First-principles data

When a vanadium substitutional on La in hexagonal lanthanum oxide (net spin moment: 1 μB for charge +3, 0 μB for charge +2) is calculated with r2SCAN meta-GGA (remark: one charge would lose its carrier to a band; such values missed their lab check), the effective mode energy in charge state +3, one-dimensional +3/+2 configuration coordinate is 17 meV, the Franck–Condon energy EFC in final charge state +2, from the ground-state geometry of initial charge state +3 is 0.89 eV, the mean number of phonons emitted (Huang–Rhys factor) on relaxing in charge state +2 from the charge +3 geometry is 30, the effective mode energy in charge state +2, one-dimensional +3/+2 configuration coordinate is 23 meV and the full width at half maximum of the emission band at 0 K for electron capture at charge +3 is 0.45 eV.